Simulation summary

[r2SCAN0] K3RbBeAs2 (space group R3m), lattice parameters set to K3RbBeP2 values: calculated smallest direct gap = 2.667 eV
[HSE06] Lu2SSeH2 (space group P-3m1): calculated smallest direct gap = 2.809 eV